Within PBE+D2, manganese chloride (MnCl₂) (Fm3̄m) (remark: not the ground state) is found to have a formation enthalpy of -0.8 eV per atom. In experiments on MnCl2 (scacchite, R-3m), the formation enthalpy is -481.3 kJ/mol (298.15 K). Within PBEsol, BaEuNi4P4 (C2/m) is found to have a formation enthalpy of -0.9 eV per atom. Within LDA, NbO₆Sr₂Zr (P4/mmm) (remark: doubtful: it includes the strain energy of another functional's geometry) is found to have a formation enthalpy of -3.5 eV per atom. Within PBE+D3, tin(IV) sulfide (SnS₂) (I4̄2d) is found to have a formation enthalpy of -0.3 eV per atom. In the lab, SnS2 (berndtite, P-3m1) shows a formation enthalpy of -40 kcal/mol. Within r2SCAN, MoSTe (P3̄m1) (remark: doubtful: it includes the strain energy of another functional's geometry) is found to have a formation enthalpy of -0.5 eV per atom. O₆Pb₂TaTi (P4/mmm) was studied in PBE, where its formation enthalpy equals -2.3 eV per atom. KBBF (BBe₂F₂KO₃) (R32) was studied in r2SCAN, where its formation enthalpy equals -3.1 eV per atom. VCo2Si (Fm-3m) was studied in PBE, where its formation enthalpy equals -0.4 eV per atom. TaWC2 (P3m1) was studied in PBE, where its formation enthalpy equals 0.3 eV per atom. Within PBE+D3(BJ), Hg₅Te₆Zn (P31m) (remark: doubtful: it includes the strain energy of another functional's geometry) is found to have a formation enthalpy of -0.1 eV per atom. Within revPBE, BrFePRb (Cc) (remark: doubtful) is found to have a formation enthalpy of -0.5 eV per atom. Within LDA, CoSbH3 (Cmcm) is found to have a formation enthalpy of 0.0 eV per atom.